Simulation summary

Compound	System	Functional	Remark	Result
β-Si3N4(0001) with 6.0 NH2 and 6.0 NH per nm²	etch step (*N)2(*NH)SiBr + HF(g) → (*N)2SiBrF···*NH2 (HF adding across the Si-N back bond (to *NH)), 1.50 nm² cell	r²SCAN+rVV10	not checked against measurements	E$_{ads}$ = E(surface + reactant) − E(surface) − E(reactant) -0.74 eV
a-SiO$_{2}$ (4.1 OH/nm²)	etch step (*O)2Si(OH)2 + H2O(g) → (*O)Si(OH)3 + *OH (H2O breaking the Si-O back bond; once the site has reacted with 1 H2O), Si site, reactant r(Si-O) = 1.61, 1.63, 1.63, 1.63 Å, rupture of the 1.63 Å bond, A$_{cell}$ = 1.45 nm²	HSE06-D3(BJ)//r²SCAN+rVV10 with a CCSD(T) cluster correction	not checked against measurements; one patch of a glass that a learned potential made; one site of one small amorphous model; the surface is metastable, as it has a lower form	E$_{ads}$ = E(surface + reactant) − E(surface) − E(reactant) -0.71 eV; product energy relative to the separated reactants -0.14 eV
otherwise H-covered Ge(110)	reaction H2S(g) → SH* + H* (dissociative adsorption) at two bonded surface atoms (bare Ge and bare Ge), 1.36 nm² cell	HSE06-D3(BJ)//r²SCAN+rVV10 with a ωB97M-V cluster correction	not checked against measurements	adsorption energy before reaction, E(adsorbed) − E(separated) -0.76 eV; reaction energy from separated reactants to product -1.93 eV
Si0.5Ge0.5(100), with OH on each dimer's Si and H on its Ge, on alternate sides of the row	reaction O-H* + HfCl4 → O-HfCl3* + HCl (first ligand exchange), 1.22 nm² cell	ωB97M-V//r²SCAN+rVV10	not checked against measurements; one random arrangement of the alloy	adsorption energy before reaction, E(adsorbed) − E(separated) -1.34 eV; net reaction energy including product desorption, from separated reactants to separated products -0.45 eV; energy of the adsorbed products relative to the separated reactants, before desorption -0.90 eV; energy needed to release the adsorbed product into the gas phase 0.44 eV
Si(111), with one H on each top Si atom	etch step (*Si)Si(OH)3 + HCl(g) → *SiH + SiCl(OH)3(g) (HCl breaking the last Si-Si back bond), 1.15 nm² cell	RPBE//r²SCAN+rVV10	not checked against measurements	E$_{ads}$ = E(surface + reactant) − E(surface) − E(reactant) -0.07 eV; reaction energy ΔE$_{r}$ (free reactants → free products) -1.04 eV; reaction energy before product desorption (relative to isolated reactants) -0.91 eV; energy required to desorb the volatile reaction product -0.13 eV
bare Al(111) surface	reaction HfCl4 → HfCl3* + Cl* (dissociative adsorption), surface cell area 1.10 nm²	r²SCAN+rVV10	not checked against measurements	adsorption energy before reaction, E(adsorbed) − E(separated) -0.88 eV; reaction energy from separated reactants to product -0.56 eV
hydroxylated wurtzite ZnO(0001) surface with a bridging OH density of 5.6 nm⁻²	reaction O-H* + Sn(tBu)(NMe2)3 → O-Sn(tBu)(NMe2)2* + HNMe2 (first ligand exchange), surface cell area 1.08 nm²	HSE06-D3(BJ)//r²SCAN+rVV10	not checked against measurements; the polar slab has an unscreened field	adsorption energy before reaction, E(adsorbed) − E(separated) -1.92 eV; net reaction energy including product desorption, from separated reactants to separated products -2.00 eV; ΔE$_{rxn}$ from the separated reactants to the separated products, at the most favourable site found -2.12 eV; energy of the adsorbed products relative to the separated reactants, before desorption -2.44 eV; energy needed to release the adsorbed product into the gas phase 0.44 eV
AlN(0001), with three F for every four top Al atoms	etch step *AlF2 + HCl(g) → *AlF2-Cl + H (on 1 N) (HCl splitting its H-Cl bond), surface unit cell of 1.00 nm²	ωB97M-V//r²SCAN+rVV10	not checked against measurements; the polar slab has an unscreened field	E$_{ads}$ of the reactant prior to reaction (more negative = stronger binding) -1.10 eV
bare rutile-phase TiO$_{2}$(110) slab	etch step CH2F2(g) → CH2F (on 1 O and 1 Ti) + F (on 1 Ti) (CH2F2 breaking its C-F bond), surface unit cell of 1.15 nm²	RPBE//r²SCAN+rVV10	not checked against measurements; sensitive to the slab's thickness	E$_{ads}$ of the reactant prior to reaction (more negative = stronger binding) 0.14 eV; reaction energy relative to the separated reactants -0.87 eV
hydroxylated α-Al2O3(0001), with 15.3 bridging OH per nm²	reaction O-SiMe3* + ZnEt2 → O-ZnEt* + SiMe3Et (inhibitor's displacement; following O-H* + SiMe3(NMe2) → O-SiMe3* + HNMe2; the grafted Si is bonded to one O of the surface), 1.37 nm² cell	RPBE//r²SCAN+rVV10	not checked against measurements	adsorption energy before reaction, E(adsorbed) − E(separated) 0.61 eV; net reaction energy including product desorption, from separated reactants to separated products -0.36 eV; ΔE$_{rxn}$ from the separated reactants to the separated products, at the most favourable site found -0.62 eV; energy of the adsorbed products relative to the separated reactants, before desorption 0.01 eV; energy needed to release the adsorbed product into the gas phase -0.37 eV
YF$_{3}$(010) slab	ligand transfer F* + Hacac → acac* + HF, which hands acac to a top Y atom (originally bonded to 8 F), surface unit cell of 1.66 nm²	ωB97M-V//r²SCAN+rVV10	not checked against measurements	E$_{ads}$ of the reactant prior to reaction (more negative = stronger binding) -1.43 eV; reaction energy ΔE = E(separated products) − E(separated reactants) -0.13 eV; ΔE from separated reactants to adsorbed products, prior to desorption -0.93 eV; energy of the desorbed gaseous product relative to its adsorbed state 0.80 eV
otherwise hydrogen-terminated Si(001) 2x1 surface	reaction Ge2H6(g) → GeH3* + GeH3* (dissociative adsorption; GeH3 goes to the Si atom and GeH3 to the As atom) at the two atoms of one dimer (bare Si and bare As), surface cell area 2.36 nm²	r²SCAN+rVV10	not checked against measurements	adsorption energy before reaction, E(adsorbed) − E(separated) -0.41 eV; reaction energy from separated reactants to product -0.53 eV
H-covered GaN(0001)	reaction SiH2(g) + H* → SiH3* (insertion in a surface bond) at a surface Ga atom, H on three top atoms in four, 1.05 nm² cell	ωB97M-V//r²SCAN+rVV10	not checked against measurements; a structure isn't fully relaxed	adsorption energy before reaction, E(adsorbed) − E(separated) -1.61 eV; reaction energy from separated reactants to product -2.72 eV
bare Cu(111) surface	etch step SF6(g) → F (on 2 Cu) + F (on 3 Cu) + SF4 (on 1 Cu), where the SF4 is held only through its F, with no bond from its S to the surface (SF6 breaking its S-F bond), surface unit cell of 0.88 nm²	RPBE//r²SCAN+rVV10	not checked against measurements	E$_{ads}$ of the reactant prior to reaction (more negative = stronger binding) 0.18 eV; reaction energy relative to the separated reactants -1.07 eV
In$_{0.5}$Ga$_{0.5}$P(001)-(2×2), H-covered	reaction Ga(CH3)3(g) + H* → Ga(CH3)2* + CH4(g) (exchange with a surface group; the molecule's C atom bonds to the surface group's H atom, and the rest of the molecule stays on the surface) at a surface P atom, one H per dimer, 1.28 nm² cell	r²SCAN+rVV10	not checked against measurements; one random arrangement of the alloy	adsorption energy before reaction, E(adsorbed) − E(separated) -0.99 eV; net reaction energy including product desorption, from separated reactants to separated products -1.07 eV; energy of the adsorbed products relative to the separated reactants, before desorption -1.29 eV; energy needed to release the adsorbed product into the gas phase 0.22 eV
hydroxylated β-Ga$_{2}$O$_{3}$(010) surface (5.8 terminal OH nm⁻², 5.8 bridging OH nm⁻²)	reaction OH* + CF3COOH → O2CCF3* + H2O (surface group's replacement), surface cell area 1.37 nm²	HSE06-D3(BJ)//r²SCAN+rVV10	not checked against measurements	adsorption energy before reaction, E(adsorbed) − E(separated) -1.02 eV; net reaction energy including product desorption, from separated reactants to separated products -0.53 eV; ΔE$_{rxn}$ from the separated reactants to the separated products, at the most favourable site found -0.61 eV; energy of the adsorbed products relative to the separated reactants, before desorption -1.32 eV; energy needed to release the adsorbed product into the gas phase 0.79 eV